monoclinic (P21/c) HfO2 with Gd on 6.25% and Sc on 6.25% of cation sites and compensating vacancies on 3.12% of O sites, stress-free, one quasi-random Hf28Gd2Sc2O62 cell
functional: r2SCAN+rVV10
density: 9.561 g/cm³
effective polar phonon frequency: 337 cm-1

orthorhombic Pca2₁ Hf0.5Zr0.5O2, (111) film at -2% biaxial strain, one quasi-random Hf16Zr16O64 cell, uniform polarization reversal with oxygen crossing the cation planes, through Pbcm
functional: r2SCAN+rVV10
volume per cation site (at the transition state): 32.14 Å³
theoretical band gap (at the transition state): 4.70 eV

CNH2(a) → CNH(a) + H(a) on CoSi(100)-Co/Si
functional: rev-vdW-DF2
N-H distance in the transition state (breaking bond): 1.36 Å
magnitude of the transition state's imaginary frequency (rigid slab): 1237 cm-1
net Bader charge on the adsorbate in the transition state: -0.20 e
zero-point correction to the forward barrier: -0.24 eV

magnesium- and titanium-codoped wurtzite Al0.75Sc0.25N, with 8.33% and 8.33% of cation sites occupied, respectively, stress-free, one quasi-random Al28Sc12Ti4Mg4N48 cell
functional: LDA
longitudinal sound speed along c at open circuit: 8.30 km/s

(111) slab in vacuum with 3 cation layers cleaved from bulk cubic ZrO2 (space group P-43m), bare, held to its symmetry
functional: r2SCAN+rVV10
remark: not checked against measurements; keeps its phase only while its symmetry is held
surface energy (mean of both faces): 1.39 J/m2
energy relative to the bulk monoclinic (P21/c) phase: 739.4 meV per cation
energy above the lowest structure found for this film: 8 meV per cation
magnitude of the difference between its faces' vacuum levels: 0.05 eV

the aqueous cleavage of the Ge-Si bond of Ge(SiH3)(OH)2-SiH3 (a cluster model of SiGe) by HF2⁻, 3 further explicit waters, etchant at 1 mol/L, associative path
functional: ωB97M-V/SMD//B3LYP-D4
remark: this method missed its lab check
electronic energy of the product complex relative to the separated reactants: -92.2 kJ/mol

magnesium- and tantalum-codoped wurtzite GaN, with 4.17% and 2.08% of cation sites occupied, respectively, stress-free, one quasi-random Ga45Mg2TaN48 cell
functional: r2SCAN+rVV10
remark: not checked against measurements
longitudinal sound speed along c at open circuit: 7.93 km/s

gas-phase dissociation SiCl2(NHtBu)⁺ → SiCl(NHtBu) + Cl⁺
functional: ωB97M-V//ωB97X-D3(BJ)
remark: not checked against measurements
dissociation energy at 0 K: 9.03 eV

gas-phase dissociative ionization e⁻ + GeMe3I → GeMe3⁺ + I + 2 e⁻
functional: ωB97M-V//ωB97X-D3(BJ)
remark: not checked against measurements
thermochemical threshold energy at 0 K: 9.35 eV

surface step SiI2OC(CH3)(CHC(CH3)(O))* → acac* + SiI2* on the Ni/Si-terminated NiSi(111) surface, acac: acetylacetonate
functional: RPBE//rev-vdW-DF2
activation barrier from the adsorbed reactant: 0.81 eV

CH2NH2(ads) → CH2(ads) + NH2(ads) on γ-TiAl(110) with Al termination
functional: r2SCAN+rVV10//rev-vdW-DF2
remark: the same calculation in rev-vdW-DF2 missed its lab check; the slab's lower magnetic state isn't used
activation barrier from the adsorbed reactant: 0.82 eV

InGaZnO4 (amorphous, bare surface), surface Ga atom (bonded to 3 O, and to N of the adsorbate; 1.8 Å below the adsorbate-free surface's top heavy atom) beside intact adsorbed SiMe3(NHSiMe3), coverage 0.86 per nm²
functional: r2SCAN ΔSCF on r2SCAN+rVV10 geometries
remark: its lab check passed, but had no case like this; one small patch, and a learned potential made the glass; its calibration, in a metal, may not carry over; a bond of the surface opens
core-level Ga 2p3/2 binding energy (from the vacuum level of the adsorbate-free surface, calibrated to one measured line): 1123.09 eV

gaseous HBr, name: hydrogen bromide
functional: ωB97M-V//ωB97X-D3(BJ)
change in the cation's energy on relaxing from the neutral's geometry: -0.01 eV

polar orthorhombic (Pca21) HfO2 with Ti on 6.25% of the cation sites, (111) film at +1% biaxial strain, one quasi-random Hf30Ti2O64 cell
functional: HSE06 on r2SCAN+rVV10 geometries
remark: not checked against measurements
theoretical band gap (counting any defect levels): 4.66 eV

gas-phase dissociative electron attachment e⁻ + PCl2(NHtBu) → PCl2⁻ + NHtBu
functional: B2GP-PLYP-D3(BJ)//ωB97X-D3(BJ)
remark: not checked against measurements
thermochemical threshold energy at 0 K: 1.76 eV

the reaction 8/3 RhAl(s) + Rh(acac)(CO)2(g) → 4/3 Al2O3(s) + 11/3 Rh(s) + 21/4 C(s) + 7/4 CH4(g), acac: acetylacetonate
functional: r2SCAN+rVV10//rev-vdW-DF2
remark: this method missed its lab check, putting depositions too far uphill
electronic reaction energy: -11.25 eV
reaction free energy with each gas at 1 bar (200 °C): -10.84 eV
reaction free energy with each gas at 1 bar (300 °C): -10.74 eV
reaction free energy with each gas at 1 bar (400 °C): -10.62 eV